Calculated properties

Compound, Symmetry, Functional, Result
Li9NS3, "Pm-3m, No. 221", HSE06, volume per atom 12.5 Å³/atom
In3AlAs2P2, "P3m1, No. 156", mBEEF, ΔEf -0.38 eV atom⁻¹